First-principles data

## unsupported 8-cation-layer ZrO2 (011) slab cleaved from the monoclinic P21/c phase, NH3 coverage of 1 per 38 Å² on each side
r2SCAN+rVV10 results
remark: not checked against measurements
⟨d_bond⟩ in cation layer 1 from the surface (both faces averaged): 2.104 angstrom
⟨d_bond⟩ in cation layer 2 from the surface (both faces averaged): 2.142 angstrom
⟨d_bond⟩ in cation layer 3 from the surface (both faces averaged): 2.140 angstrom
⟨d_bond⟩ in cation layer 4 from the surface (both faces averaged): 2.140 angstrom

## a free-standing (110) film of 8 cation layers cut from monoclinic (P21/c) HfO2, with 1 × (O replaced by 2 F) on each face per 38 Å² cell
r2SCAN+rVV10 results
remark: not checked against measurements
⟨d_bond⟩ in cation layer 1 from the surface (both faces averaged): 2.070 angstrom
⟨d_bond⟩ in cation layer 2 from the surface (both faces averaged): 2.125 angstrom
⟨d_bond⟩ in cation layer 3 from the surface (both faces averaged): 2.119 angstrom
⟨d_bond⟩ in cation layer 4 from the surface (both faces averaged): 2.125 angstrom

## unsupported 3-cation-layer Hf0.5Zr0.5O2 (011) slab cleaved from the monoclinic P21/c phase, plane-by-plane Hf/Zr ordering, uncovered surfaces
r2SCAN+rVV10 results
remark: not checked against measurements
⟨d_bond⟩ in cation layer 1 from the higher-E_vac face: 2.065 angstrom
⟨d_bond⟩ in cation layer 2 from the higher-E_vac face: 2.099 angstrom
⟨d_bond⟩ in cation layer 3 from the higher-E_vac face: 2.048 angstrom